Computed values

DFT-PBE gives TiCrOBr<sub>7</sub> (Fmm2, orthorhombic) a volume of 49.0 Å³/atom.